formula & space group & theory & result \\
\hline
EuB6 & Pm-3m & r²SCAN & average QTAIM charge of Eu 1.58 e; average QTAIM charge of B -0.26 e \\
Zn$_{2}$Pt$_{2}$ZrSc & P$\bar{3}$m1 & r²SCAN & average QTAIM charge of Sc 1.61 e; average QTAIM charge of Zr 1.70 e; average QTAIM charge of Pt -1.70 e; average QTAIM charge of Zn 0.04 e \\
Rh$_{5}$TaZr$_{6}$ & Immm & r²SCAN & average QTAIM charge of Zr 1.43 e; average QTAIM charge of Ta -0.73 e; average QTAIM charge of Rh -1.57 e \\
Ag$_{9}$Ni$_{4}$La$_{11}$ & Cmmm & r²SCAN & average QTAIM charge of La 1.26 e; average QTAIM charge of Ni -1.05 e; average QTAIM charge of Ag -1.07 e \\
C$_{14}$H$_{12}$O$_{2}$Se & C2/c & r2SCAN+rVV10 & average QTAIM charge of C 0.02 e; average QTAIM charge of H 0.06 e; average QTAIM charge of O -1.11 e; average QTAIM charge of Se 1.23 e \\
Cu$_{2}$RhBa$_{8}$ & C2/m & r2SCAN+rVV10 & average QTAIM charge of Ba 0.55 e; average QTAIM charge of Rh -1.91 e; average QTAIM charge of Cu -1.26 e \\
CaYCu4 & Imm2 & r²SCAN & average QTAIM charge of Ca 1.34 e; average QTAIM charge of Y 1.64 e; average QTAIM charge of Cu -0.74 e \\
LiGeVTe3 & P21/m & r2SCAN+rVV10 & average QTAIM charge of Li 0.89 e; average QTAIM charge of Ge 0.37 e; average QTAIM charge of V 1.16 e; average QTAIM charge of Te -0.81 e \\
Mg3Rh2Ga9 & Immm & r²SCAN & average QTAIM charge of Mg 1.60 e; average QTAIM charge of Rh -1.07 e; average QTAIM charge of Ga -0.30 e \\
Al$_{4}$GaPd$_{3}$Ca$_{2}$ & P$\bar{4}$m2 & r²SCAN & average QTAIM charge of Ca 1.41 e; average QTAIM charge of Pd -2.40 e; average QTAIM charge of Ga -1.13 e; average QTAIM charge of Al 1.38 e \\
Rh$_{2}$MnAs & Immm & r²SCAN & average QTAIM charge of Mn 0.89 e; average QTAIM charge of Rh -0.42 e; average QTAIM charge of As -0.04 e \\
In2Ga2Ge & P4/mbm & r²SCAN & average QTAIM charge of In 0.22 e; average QTAIM charge of Ga -0.03 e; average QTAIM charge of Ge -0.37 e \\
Ag$_{5}$Cl$_{2}$F$_{5}$ & P$\bar{1}$ & r²SCAN & average QTAIM charge of Ag 0.89 e; average QTAIM charge of Cl -0.46 e; average QTAIM charge of F -0.71 e \\
NiCu$_{2}$F$_{9}$ & C2 & r2SCAN+U & average QTAIM charge of Cu 1.83 e; average QTAIM charge of Ni 1.95 e; average QTAIM charge of F -0.62 e \\
RhFrF$_{4}$ & C2/c & r²SCAN & average QTAIM charge of Fr 0.95 e; average QTAIM charge of Rh 1.70 e; average QTAIM charge of F -0.66 e \\
AlInLa$_{2}$O$_{6}$ & P2$_{1}$/c & r²SCAN & average QTAIM charge of La 2.14 e; average QTAIM charge of In 1.93 e; average QTAIM charge of Al 2.59 e; average QTAIM charge of O -1.47 e \\
ScSiTe3 & P-31m & r2SCAN+rVV10 & average QTAIM charge of Sc 1.69 e; average QTAIM charge of Si 0.72 e; average QTAIM charge of Te -0.80 e \\
cadmium titanate & Pmc2$_{1}$ & r²SCAN & average QTAIM charge of Cd 1.36 e; average QTAIM charge of Ti 2.35 e; average QTAIM charge of O -1.24 e \\
IrAg$_{3}$Cl$_{2}$F$_{6}$ & C2/m & r²SCAN & average QTAIM charge of Ag 0.77 e; average QTAIM charge of Ir 2.32 e; average QTAIM charge of Cl -0.50 e; average QTAIM charge of F -0.61 e \\
AuPtCa$_{4}$ & C2/c & r²SCAN & average QTAIM charge of Ca 1.23 e; average QTAIM charge of Pt -2.31 e; average QTAIM charge of Au -2.61 e \\
ZrHfSc$_{2}$ & R3m & r²SCAN & average QTAIM charge of Sc 1.01 e; average QTAIM charge of Hf -1.16 e; average QTAIM charge of Zr -0.86 e \\
PdTiZr & Amm2 & r²SCAN & average QTAIM charge of Zr 1.10 e; average QTAIM charge of Ti 0.43 e; average QTAIM charge of Pd -1.53 e \\
Cu2GeTeSe2 & Imm2 & r²SCAN & average QTAIM charge of Cu 0.38 e; average QTAIM charge of Ge 0.69 e; average QTAIM charge of Te -0.22 e; average QTAIM charge of Se -0.62 e \\
C$_{13}$H$_{13}$N$_{3}$O$_{4}$ & P2$_{1}$ & r2SCAN+rVV10 & average QTAIM charge of C 0.20 e; average QTAIM charge of H 0.24 e; average QTAIM charge of O -0.89 e; average QTAIM charge of N -0.71 e \\